formula	system	method	remark	segregation energy from its most stable site in bulk Ru (negative if bound) (most stable site) [eV]
Mg at the (10-13)[1-210] symmetric tilt boundary in hexagonal close-packed Ru	1.5 solute atoms per nm²	r2SCAN	this method missed its lab check	-0.66